{"formula": "Al2VTi", "sg": "P4/mmm", "xc": "r2SCAN", "net magnetic moment μ [μB/atom]": 0.00}
{"formula": "sodium gadolinium fluoride (NaGdF4)", "sg": "P1", "xc": "an estimate of Ce³⁺'s light (r2SCAN+U ΔSCF and a learned potential's force constants, scaled to measurement)", "estimated Ce³⁺ 5d→4f emission energy [eV]": 4.79}
{"formula": "V3CaO8", "sg": "P2_1/m", "xc": "r2SCAN+U", "modulus of rigidity (G) [GPa]": 28, "elastic modulus [GPa]": 71}
{"formula": "NbMo31O48", "sg": "R3", "xc": "r2SCAN+U", "enthalpy of formation [eV/atom]": -1.93}
{"formula": "Sn7SiO16", "sg": "Immm", "xc": "HSE06", "calculated band gap with SOC [eV]": 3.00}
{"formula": "PtBa", "sg": "P6_3/mmc", "xc": "r2SCAN+rVV10", "specific surface energy of the easiest face in its most favourable termination [J m⁻²]": 0.66, "work function of the most stable termination of the lowest-energy surface [eV]": 2.45}
{"formula": "Ta17AuLi18O36", "sg": "P3m1", "xc": "r2SCAN", "bulk elastic modulus [GPa]": 162}
{"formula": "YWN2", "sg": "C2/m", "xc": "r2SCAN", "net magnetic moment μ [μB/atom]": 0.00}
{"formula": "Ruddlesden–Popper Sn2Ba3O7", "xc": "r2SCAN+rVV10", "bulk elastic modulus [GPa]": 131}
{"formula": "double perovskite barium nickel tungstate", "xc": "r2SCAN+U+rVV10", "bulk elastic modulus [GPa]": 151}
{"formula": "Sn4OF6", "sg": "P2_12_12_1", "case": "H at an interstitial site", "xc": "r2SCAN, against HSE06's band edges", "donor level below the CBM [eV]": 1.65, "trap depth of the deepest defect level, relative to the nearest band edge [eV]": 1.65, "acceptor level above the VBM [eV]": 2.30, "formation energy of H_i⁺ at the VBM [eV]": -0.59}
{"formula": "Sn3Cd2Sr3", "sg": "Cmcm", "xc": "r2SCAN", "net magnetic moment μ [μB/atom]": 0.00}
{"formula": "Bi5Ba5O13", "sg": "C2", "case": "Zn at an interstitial site", "xc": "the study of a defect (r2SCAN, against HSE06's band edges)", "ΔEf of the defect at midgap under optimal growth conditions for its formation [eV]": 1.83, "formation energy of the interstitial with the Fermi level at midgap, referenced to the pure element [eV]": -0.31}
{"formula": "Bi3AsTe6", "sg": "R3m", "xc": "r2SCAN", "volume [Å3/atom]": 34.6}
{"formula": "PtGeS", "sg": "Pca2_1", "xc": "r2SCAN", "r2SCAN high-frequency relative permittivity": 15.80}
{"formula": "SnZn12Mg3S16", "sg": "I-43m", "case": "nonmagnetic calculation", "xc": "r2SCAN", "volume [Å3/atom]": 20.9}